1. clean Mo(110) surface, C atom (bonded to 3 C and Ru; C-C 1.43 to 1.50 Å, C-Ru 2.16 Å) of intact adsorbed (2,4-dimethylpentadienyl)(ethylcyclopentadienyl)ruthenium, θ = 0.89 nm⁻²: r²SCAN+rVV10 (remark: partly dissociated, with a bond stretched by over 18%) Δz above the uppermost heavy atom of the adsorbate-free surface 3.8 Å
2. HfO$_{2}$(-111) (monoclinic, hydroxylated, 2.3 terminal OH nm⁻² + 2.3 bridging OH nm⁻²), Cl atom (in Cl3Zr; bonded to Zr, and to Hf of the surface; Cl-Zr 2.61 Å, Cl-surface Hf 2.71 Å) of the adsorbed product of the step O-H* + ZrCl4 → O-ZrCl3* + HCl, θ = 0.76 nm⁻²: r²SCAN+rVV10 (remark: the product may have lower forms) Δz above the uppermost heavy atom of the adsorbate-free surface 0.9 Å